La2C2N4O in C2/c, P substituting for O, 1 in 6 by vdW-DF-C09 (remark: doubtful: it includes the strain energy of another functional's geometry) -> ΔE$_{sub}$ 7.8 eV
Ca2 In3 in No. 43, Pb substituting for In (Pb$_{In}$) (site 1 of 2), 1 in every 18 substituted by DFT-r2SCAN -> ΔE$_{sub}$ 0.0 eV
Al2 W1 Zn1 in No. 139, Ga substituting for Al (Ga$_{Al}$), 1 in every 18 substituted by optPBE-vdW -> ΔE$_{sub}$ 0.4 eV
trinickel boride in No. 1, Cu substituting for Ni (Cu$_{Ni}$) (next to 3 B and 10 Ni), 1 in every 24 substituted by DFT-r2SCAN -> ΔE$_{sub}$ 0.3 eV
Al4CO4 in Cmc21, As substituting for C, 1 in 6 by DFT-HSE06 (remark: doubtful: it includes the strain energy of another functional's geometry) -> ΔE$_{sub}$ 3.3 eV
N1 Nb1 O2 Sr1 in No. 99, Ba substituting for Sr (Ba$_{Sr}$), 1 in every 8 substituted by r2SCAN+SOC -> ΔE$_{sub}$ 0.1 eV
Al7 Mg1 Sr2 in No. 115, Ge substituting for Al (Ge$_{Al}$) (site 3 of 5), 1 in every 28 substituted by PET-OMAD-S (machine-learned potential) -> ΔE$_{sub}$ -0.2 eV
thortveitite-type scandium pyrogermanate, Pd substituting for Ge (Pd$_{Ge}$), 1 in every 6 substituted by DFT-HSE06 (remark: doubtful: two programs disagree under PBEsol) -> ΔE$_{sub}$ 6.4 eV
Cu4 Ga3 O8 Sc1 in No. 10, Cd substituting for Ga (Cd$_{Ga}$) (site 3 of 3), 1 in every 6 substituted by PET-OMat-S (machine-learned potential) -> ΔE$_{sub}$ 2.6 eV
hexagonal magnesium diboride, Nb substituting for Mg (Nb$_{Mg}$), 1 in every 8 substituted by PET-OMat-S (machine-learned potential) -> ΔE$_{sub}$ -1.8 eV
Ga1 Ni4 Sc1 in No. 216, Mn substituting for Ni (Mn$_{Ni}$), 1 in every 16 substituted by DFT-PBEsol -> ΔE$_{sub}$ 0.5 eV
tantalum disilicide in No. 151, Sb substituting for Ta (Sb$_{Ta}$), 1 in every 9 substituted by DFT-r2SCAN -> ΔE$_{sub}$ 6.1 eV